| Formula | Space group | Case | Theory | Result |
|---|---|---|---|---|
| Ti2SSe3 | - | atomically thin sheet, constrained to the Sn2SSe3 lattice | r2SCAN | average nearest-neighbor distance 2.439 Å; height difference Δz between the highest and lowest atoms 2.939 Å; average distance from the Ti site to its 6 nearest neighbors 2.604 Å |
| AlB3Sb4 | P-43m | +2.25% shear, axes [001] and [110] | r2SCAN | average nearest-neighbor distance 2.357 Å; min. B–1NN distance 2.328 Å; maximum first-shell B–neighbour separation r_max 2.362 Å |